First-principles data

## platinum palladium silicide PtPdSi2 (P21/m, #11)
DFT-PBEsol results
average DOS within approximately ±0.2 eV of the Fermi level: 0.236 states/eV per atom

## VO2 (vanadium(IV) oxide), (100)-oriented film, approximately 11 Å thick, with S on the outermost O sites
DFT-PBEsol results
average DOS within approximately ±0.2 eV of the Fermi level: 0.485 states/eV per atom
spin polarization near EF: 71.28 %
maximum atom-resolved spin moment: 0.912 μ_B

## Ce2NAs (R-3m, #166), (11-20) surface plane, 3.8-Å-thick slab
DFT (r2SCAN) results
remark: doubtful
average DOS within approximately ±0.2 eV of the Fermi level: 4.098 states/eV per atom

## Ga3SbS4 (I4/mmm), (100) surface, 13.7 Å film
DFT (LDA) results
remark: doubtful
average DOS within approximately ±0.2 eV of the Fermi level: 0.378 states/eV per atom

## sodium manganese phosphide NaMnP (P4/nmm, #129), (100) surface plane, 11.1-Å-thick slab
DFT (r2SCAN) results
average DOS within approximately ±0.2 eV of the Fermi level: 0.455 states/eV per atom
spin polarization near EF: 5.52 %
maximum atom-resolved spin moment: 3.080 μ_B

## TiSi2-type titanium digermanide, (010) surface plane, 6.4-Å-thick slab
DFT (LDA) results
average DOS within approximately ±0.2 eV of the Fermi level: 0.521 states/eV per atom

## PtNiGeSi (Pmc21)
DFT-PBEsol results
average DOS within approximately ±0.2 eV of the Fermi level: 0.255 states/eV per atom
isotropic shear modulus μ (Hill approximation): 79.31 GPa
Hill-averaged Young's modulus: 206.3 GPa
Poisson's ratio (Hill): 0.301
polycrystalline P-wave velocity: 5.149 km s⁻¹
aggregate shear-wave velocity VS: 2.749 km s⁻¹

## Ta2Mo2CN (I-4m2), (100) surface, 8.7 Å film
DFT-PBE results
average DOS within approximately ±0.2 eV of the Fermi level: 0.720 states/eV per atom

## TaNbS2Se2 (C2/m, #12)
DFT (LDA) results
average DOS within approximately ±0.2 eV of the Fermi level: 0.523 states/eV per atom

## intermetallic Cu2InAl3 (Fmm2, #42), (110) surface plane, 4.3-Å-thick slab
DFT-PBEsol results
remark: doubtful
average DOS within approximately ±0.2 eV of the Fermi level: 0.558 states/eV per atom

## titanium tantalum carbide TiTaC2 (R-3m, #166), (11-20) surface plane, 7.7-Å-thick slab
r2SCAN+SOC results
average DOS within approximately ±0.2 eV of the Fermi level: 0.326 states/eV per atom

## intermetallic NiFe (Pmma, #51), (001) surface plane, 4.3-Å-thick slab
DFT-PBEsol results
average DOS within approximately ±0.2 eV of the Fermi level: 0.699 states/eV per atom
spin polarization near EF: -48.95 %
maximum atom-resolved spin moment: 2.812 μ_B

## intermetallic CoFe, (110)-oriented film, ~10 Å thick
DFT-PBE results
average DOS within approximately ±0.2 eV of the Fermi level: 0.616 states/eV per atom
spin polarization near EF: -51.58 %
maximum atom-resolved spin moment: 2.851 μ_B

## white tin (elemental tin), (110) surface plane, 6.2-Å-thick slab
LDA (VWN) results
remark: doubtful
average DOS within approximately ±0.2 eV of the Fermi level: 0.961 states/eV per atom

## zirconium rhenium silicide ZrReSi (P-62m, #189), (10-10) surface plane, 18.0-Å-thick slab
DFT (r2SCAN) results
average DOS within approximately ±0.2 eV of the Fermi level: 0.393 states/eV per atom

## TiZr, (100) film, about 8 Å thick ({11-20} on the underlying hexagonal axes), with Nb for the outermost Ti
rSCAN results
average DOS within approximately ±0.2 eV of the Fermi level: 1.188 states/eV per atom

## Ti4CoAlN2 (P-6m2), (11-20) surface, 5.9 Å film
DFT-PBEsol results
average DOS within approximately ±0.2 eV of the Fermi level: 0.707 states/eV per atom
spin polarization near EF: -8.81 %
maximum atom-resolved spin moment: 0.787 μ_B

## NbSnS2Se2 (Pm, #6), 2D slab, thickness of 3 layers
rev-vdW-DF2 results
average DOS within approximately ±0.2 eV of the Fermi level: 0.395 states/eV per atom

## Cu (copper), (001)-oriented film, approximately 11 Å thick, with Pd on the outermost Cu sites
DFT-PBE results
average DOS within approximately ±0.2 eV of the Fermi level: 0.521 states/eV per atom

## intermetallic RuNi (P4/mmm, #123), (110) surface plane, 7.3-Å-thick slab
DFT (r2SCAN) results
average DOS within approximately ±0.2 eV of the Fermi level: 1.594 states/eV per atom

## intermetallic VPt3 (Pm-3m, #221)
DFT-PBE results
average DOS within approximately ±0.2 eV of the Fermi level: 1.136 states/eV per atom
avg. Fermi velocity vF: 2.520 10⁵ m/s
spin polarization near EF: 72.83 %
maximum atom-resolved spin moment: 1.391 μ_B
measured: VPt3 (phase not stated): ordered moment 1 μB (for V, 1.7 K, atomically ordered)

## intermetallic La3Mg (Pm-3m, #221), (111) surface plane, 8.7-Å-thick slab
optB88-vdW results
average DOS within approximately ±0.2 eV of the Fermi level: 1.264 states/eV per atom

## hafnium indium carbide MAX phase (P63/mmc, #194), (10-10) surface plane, 14.4-Å-thick slab
vdW-DF-cx results
average DOS within approximately ±0.2 eV of the Fermi level: 0.506 states/eV per atom

## rock-salt TiC (Fm-3m), (001) surface, 12.9 Å film
vdW-DF-C09 results
average DOS within approximately ±0.2 eV of the Fermi level: 0.135 states/eV per atom

## niobium tungsten silicide NbWSi4 (P21/m, #11), (010) surface plane, 9.1-Å-thick slab
DFT-PBE results
average DOS within approximately ±0.2 eV of the Fermi level: 0.560 states/eV per atom

## chromium iron telluride CrFeTe2 (Imm2, #44), (010) surface plane, 11.4-Å-thick slab
DFT (LDA) results
average DOS within approximately ±0.2 eV of the Fermi level: 0.986 states/eV per atom
spin polarization near EF: -27.97 %
maximum atom-resolved spin moment: 3.609 μ_B

## intermetallic WMo2 (Fmmm, #69), (001) surface plane, 13.3-Å-thick slab
DFT-PBEsol results
average DOS within approximately ±0.2 eV of the Fermi level: 0.765 states/eV per atom

## β1-Cu3Al (Fm-3m), (110) surface, 8.3 Å film
DFT (LDA) results
average DOS within approximately ±0.2 eV of the Fermi level: 0.341 states/eV per atom

## Ta2NiSe5 (Cmcm), sheet, 2 layers
PBE+D3(BJ) results
average DOS within approximately ±0.2 eV of the Fermi level: 0.196 states/eV per atom

## zirconium niobium carbide ZrNb3C4 (R-3m, #166), (11-20) surface plane, 4.8-Å-thick slab
DFT (r2SCAN) results
average DOS within approximately ±0.2 eV of the Fermi level: 0.493 states/eV per atom

## MnP-type nickel monogermanide, (100) surface plane, 8.0-Å-thick slab
DFT-PBE results
average DOS within approximately ±0.2 eV of the Fermi level: 0.560 states/eV per atom

## MoSi2-type Ti2Zn, (110) surface plane, 10.6-Å-thick slab
RPBE results
average DOS within approximately ±0.2 eV of the Fermi level: 1.339 states/eV per atom